Calculated properties

When the reaction PH3(g) → PH2* + H* (dissociative adsorption) at two bonded surface atoms (bare Si and bare Si) on otherwise H-saturated Si(110) (surface supercell of 1.25 nm²) is calculated with r2SCAN+rVV10, the TS distance between the P and Si atoms that become bonded is 2.26 Å, the TS distance between the H and Si atoms that become bonded is 2.06 Å, the transition-state interatomic distance of the P–H bond broken in the reaction is 1.59 Å and the ν<sub>i</sub>(TS), lower bound is 891 cm⁻¹.